First-principles data

Task: estimate the SevenNet-l3i5 (machine-learned potential) result for a free-standing 2D crystal of PbGeS$_2$ (remark: doubtful: the cell and its end members may not have kept one structure).
Answer: mixing energy relative to isostructural PbS and GeS sheets 25.02 meV per atom